DFT (r2SCAN) predicts that tetragonal InNi₂FeN in P4/mmm, No. 123 has a volume of 12 Å³ per atom.
DFT (r2SCAN) predicts that the 193Ir Mössbauer spectrum of LaY2Mg3Ir3 in Amm2 has a mean isomer shift against Ir metal of 2.11 mm/s.
r²SCAN+rVV10 predicts that triclinic C₂₄H₂₄O₂S₆ in P1̄, No. 2 has an elastic constant (C24) of -3.6 GPa, an elastic constant (C25) of -2.1 GPa, an elastic constant (C26) of 0.1 GPa, an elastic constant (C34) of -1.3 GPa, an elastic constant (C35) of -2.9 GPa and an elastic constant (C36) of 2.3 GPa.
DFT (r2SCAN) gives Zr4C3N in R-3m a states at the Fermi level of 0.14 per eV per atom.
DFT (r2SCAN) gives orthorhombic NbTa₂ZrB₄ in Pmm2, No. 25 a colour CIELAB (L*) of 75, a colour CIELAB (a*) of 2, a colour CIELAB (b*) of 3 and a colour CIELAB (C*) of 4.
r²SCAN+U gives FrNiAsO4 in R-3 a formation energy of -1.6 eV per atom.
DFT (r2SCAN) predicts that tetragonal Mn₂CaGe₂ in I4/mmm, No. 139 has a mean Bader basin volume (Ca) of 14.0 Å³, a mean Bader basin volume (Mn) of 15.1 Å³ and a mean Bader basin volume (Ge) of 25.1 Å³.
r²SCAN+rVV10 predicts that monoclinic U₂MnK₃Se₆ in C2/m, No. 12 has a mean Bader charge (K) of 0.79 e, a mean Bader charge (Mn) of 1.21 e, a mean Bader charge (U) of 1.92 e and a mean Bader charge (Se) of -1.24 e.
hybrid DFT (HSE06) gives monoclinic Ba₂SiTe₅ in Cm, No. 8 a calculated band gap of 0.8 eV.
DFT (r2SCAN) gives cubic Rb₂Sr₂C₃O₉ in I2₁3, No. 199 a quadrupole coupling size (Sr) of 43.2 MHz, a highest NQR line (Sr) of 7.20 MHz, a field gradient Vzz (C) of 3.02 ×10²¹ V/m² and a field gradient's asymmetry (C) of 0.05.
DFT (r2SCAN) gives cubic Ir₇Sc₄Si₆ in Im3̄m, No. 229 an elastic constant (C11) of 360 GPa, an elastic constant (C12) of 125 GPa and an elastic constant (C44) of 126 GPa.
r²SCAN + SOC predicts that monoclinic ThSe₂O₇ in P2₁/c, No. 14 has a valence spin splitting of 0.00 meV, a valence spin splitting coefficient α of 0.00 eV Å, a conduction spin splitting of 0.00 meV and a conduction spin splitting coefficient α of 0.00 eV Å.
DFT (r2SCAN) predicts that tetragonal Zn₅Cu₄Ni in P4/mmm, No. 123 has a formation energy of -0.1 eV per atom.
DFT (r2SCAN) predicts that orthorhombic Ni₂Co in Cmcm, No. 63 has an absorption of a small sphere in water (400 to 700 nm) of 12 μm²/μm³ and an absorption of a small sphere in water (700 to 1350 nm) of 3.6 μm²/μm³.
r²SCAN+U shifted to the HSE06 gap gives Ta2VO6 in P42/mnm a refractive index at long wavelengths of 2.44, an electronic permittivity of 5.96, a refractive index at 589 nm of 2.82, a birefringence at long wavelengths of 0.163, a birefringence at 589 nm of 0.577 and an onset of direct absorption at 1 per μm of 1.76 eV.
r²SCAN+rVV10 gives orthorhombic La₄P₃Cl in Cmmm, No. 65 a field gradient Vzz (Cl) of 0.76 ×10²¹ V/m², a field gradient's asymmetry (Cl) of 0.57, a quadrupole coupling size (Cl) of 1.50 MHz and a highest NQR line (Cl) of 0.792 MHz.